With r²SCAN+rVV10 on r²SCAN geometries, we obtain for one impact of a neutral 25 eV Xe atom on a-SiO2 with 1.4 free OH/nm² (at normal incidence, lateral offsets 0.34 Å from O (0.6 Å down from the top) and 1.46 Å from Si (1.2 Å down from the top), surface at 0 K) (remark: not checked against measurements; a longer run might end differently; one trajectory, not a mean; a learned potential made the glass) a permanent energy change from the Xe impact (relaxed slab with the Xe and any ejected species at rest, vs. untouched slab and free projectile) of -0.21 eV. Calculations on one impact of a neutral 50 eV Ar atom on clean Si(100)-p(2×2) asymmetric-dimer surface after addition of 10.2 Cl/nm² (along the surface normal, aimed 0.1 Å off the outermost atom (Cl), line of flight 0.10 Å from Cl located 1.0 Å above the top and 1.68 Å from Si at the top, substrate at 0 K) with RPBE on r²SCAN geometries (remark: not checked against measurements; not converged with the k-mesh; a longer run might end differently; one trajectory, not a mean) yield a net energy change of the relaxed slab plus any departed species at rest, relative to the pristine slab and the free projectile of 5.80 eV. Calculations on one impact of a neutral 25 eV C atom on bare monoclinic HfO2(-111) (incident along the normal, on a line that passes 0.80 Å from O 1.2 Å below the top and 1.59 Å from Hf 1.2 Å below the top, slab at 0 K) with PBEsol on r²SCAN geometries (remark: not checked against measurements; one trajectory, not a mean) yield a permanent energy change from the C impact (relaxed slab with the C and any ejected species at rest, vs. untouched slab and free projectile) of -4.06 eV. Calculations on one impact of a neutral 15 eV Ar atom on bare (100) face of Si0.5Ge0.5 reconstructed into a p(2×2) pattern of tilted dimers (incident along the normal, aimed at a point 0.1 Å from the highest Si atom, on a line that passes 0.10 Å from Si 0.9 Å below the top and 1.97 Å from Ge 3.1 Å below the top, slab at 0 K) with PBEsol on r²SCAN geometries (remark: not checked against measurements; not converged with the k-mesh; one trajectory, not a mean) yield a net energy change of the relaxed slab plus any departed species at rest, relative to the pristine slab and the free projectile of 1.63 eV. With PBEsol on r²SCAN geometries, we obtain for one impact of a neutral 25 eV Ar atom on bare amorphous Al2O3 (at normal incidence, lateral offsets 0.79 Å from O (0.6 Å down from the top) and 0.88 Å from Al (1.2 Å down from the top), surface at 0 K) (remark: not checked against measurements; one trajectory, not a mean; a learned potential made the glass) a net energy change of the relaxed slab plus any departed species at rest, relative to the pristine slab and the free projectile of 1.33 eV. With r²SCAN, we obtain for one impact of a neutral 25 eV Ar atom on β-Si3N4(0001) carrying 6.0 nm⁻² F and 6.0 nm⁻² NH (incident at 0° to the surface normal, trajectory 0.15 Å from H (height 0.7 Å above the top) and 0.52 Å from N (depth 0.2 Å below the top), 0 K slab) (remark: not checked against measurements; the slab is thin for this impact; one trajectory, not a mean) a net energy change of the relaxed slab plus any departed species at rest, relative to the pristine slab and the free projectile of 2.10 eV.